According to r2SCAN+D4, NaH<sub>3</sub>N<sub>3</sub>C<sub>3</sub>O<sub>3</sub>Cl in R3m, #160 (under biaxial strain of -1.5% in the (0001) plane) has an ε<sub>s</sub> of 4. According to DFT-r2SCAN, pyrite-type PtN<sub>2</sub> (uniaxial strain ∥ [001]: +0.75%) has an ε<sub>s</sub> of 20. According to DFT-PBEsol, TiSi<sub>2</sub>C<sub>3</sub> in P3m1, #156 (remark: doubtful) has an ε<sub>s</sub> of 17. According to DFT-PBEsol, Ti<sub>2</sub>Sr<sub>3</sub>GeO<sub>9</sub> in P-3m1, #164 has an ε<sub>s</sub> of 73. According to DFT-PBEsol, SiSe2 in P3221 has an ε<sub>s</sub> of 11. According to DFT-PBEsol, Zn4SSe2Te in I-42m (remark: doubtful) has an ε<sub>s</sub> of 11. According to DFT-PBEsol, Ba4Ag2AsP in P2/m (remark: doubtful) has an ε<sub>s</sub> of 18. At the DFT-r2SCAN level, the potassium sulfide K<sub>2</sub>S in Pnma, #62 shows an ε<sub>s</sub> of 8.